Computed values

Q: What does r2SCAN+rVV10 give for PdPS (Pbcn)?
A: The formation energy per atom is -0.51 eV per atom.

Q: What does r2SCAN meta-GGA give for BaAg₂Al₃ (P6/mmm)?
A: The formation energy per atom is -0.26 eV per atom.

Task: estimate the r2SCAN+rVV10 result for CaPt₂Zn₂ (I4/mmm).
Answer: formation energy per atom -0.72 eV per atom

Q: What does r2SCAN meta-GGA give for Mn3Ni9In3Al (Pm-3m)?
A: The formation energy per atom is -0.22 eV per atom.

Q: What does r2SCAN meta-GGA give for La₃Pt₂Si₃ (Cmcm)?
A: The formation energy per atom is -1.13 eV per atom.

Q: What does r2SCAN+rVV10 give for ScTaGe (P4/nmm)?
A: The formation energy per atom is -0.68 eV per atom.

Task: estimate the r2SCAN meta-GGA result for Er₂Rh₁₂Ge₇ (P6̄).
Answer: formation energy per atom -0.75 eV per atom

Task: estimate the r2SCAN meta-GGA result for Y2O2(SeO3) (P21/c).
Answer: formation energy per atom -2.79 eV per atom

Task: estimate the HSE06 hybrid DFT result for CaLaFeSnO6 (Pc).
Answer: formation energy per atom -2.49 eV per atom

Q: What does r2SCAN meta-GGA give for Ta₂WBe₂ (P4/mbm)?
A: The formation energy per atom is -0.27 eV per atom.

Task: estimate the r2SCAN+rVV10 result for Al₈BiAs₇ (F4̄3m).
Answer: formation energy per atom -0.49 eV per atom

Task: estimate the r2SCAN+rVV10 result for ErMn₂Ge₂ (I4/mmm).
Answer: formation energy per atom -0.58 eV per atom

Task: estimate the r2SCAN+U result for CrGeO4 (Cmmm).
Answer: formation energy per atom -1.96 eV per atom

Q: What does HSE06 hybrid DFT give for 2H-copper(I) aluminate (P6₃/mmc)?
A: The formation energy per atom is -2.19 eV per atom.

Q: What does r2SCAN meta-GGA give for LiCo₈Ni₂₃ (P4/mmm)?
A: The formation energy per atom is 0.03 eV per atom.

Task: estimate the r2SCAN meta-GGA result for Tl₂NpF₆ (Cmcm).
Answer: formation energy per atom -3.11 eV per atom